First-principles data

Compound, Space group, Theory, Calculated E_gap with SO coupling [eV]
ScBiSe₂, R3̄m, DFT-HSE06, 0.00
GaBi (gallium bismuthide), P2₁/m, DFT-HSE06, 0.00